Simulation summary

According to PBEsol at r2SCAN's lattice, Ti on Hf's site next to interstitial H in monoclinic HfO2 in P21/c (charge 0, C1 symmetry) has a bond length r(H–O) in the defect centre of 1.011 Å and a H...O separation between the hydrogen of the defect and the closest acceptor it points towards of 1.705 Å. At the r2SCAN level, a vacancy of Zr next to interstitial H in ZrSiO4 in I41/amd (charge -1, C1 symmetry) shows a bond length r(H–O) in the defect centre of 0.977 Å, a H...O separation between the hydrogen of the defect and the closest acceptor it points towards of 2.08 Å, an O–O bond length at the defect of 1.486 Å and a net μ<sub>spin</sub> of 0 Bohr magnetons. At the HSE06 at r2SCAN's lattice level, the (Na<sub>Cu</sub>–H<sub>i</sub>) defect complex in cuprite (Cu<sub>2</sub>O) (C1 geometry, q = +1) (remark: the structure may be metastable in r2SCAN) shows a bond length r(H–O) in the defect centre of 0.974 Å. At the HSE06 at r2SCAN's lattice level, the (Mg<sub>Ti</sub>–H<sub>i</sub>) defect complex in tetragonal SrTiO<sub>3</sub> in I4/mcm (Cs geometry, charge q = -1) (remark: the perfect host has unstable modes in r2SCAN) shows a bond length r(H–O) in the defect centre of 0.969 Å, a H...O separation between the hydrogen of the defect and the closest acceptor it points towards of 1.856 Å and a ⟨d(Mg–O)⟩ over 4 O neighbors of the defect Mg of 2.011 Å.